Computed values

crystal  case  functional  remark  base-10 logarithm of the forward reaction rate (s⁻¹ per vacant site) for the gaseous reactant at 1 Torr and 100 °C  base-10 logarithm of the forward reaction rate (s⁻¹ per vacant site) for the gaseous reactant at 1 Torr and 200 °C  base-10 logarithm of the forward reaction rate (s⁻¹ per vacant site) for the gaseous reactant at 1 Torr and 300 °C  base-10 logarithm of the forward reaction rate (s⁻¹ per vacant site) for the gaseous reactant at 1 Torr and 400 °C
SiO2(101) (α-cristobalite, 4.9 single silanols/nm²)  reaction O-SiHCl2* + N2O → O-SiCl2(OH)* + N2 (oxidant's insertion; following O-H* + SiHCl3 → O-SiHCl2* + HCl; the grafted Si is bonded to one O of the surface), in-plane supercell area of 1.63 nm²  transition-state theory on RPBE//r2SCAN+rVV10  not checked against measurements  -24.9  -18.9  -15.0  -12.2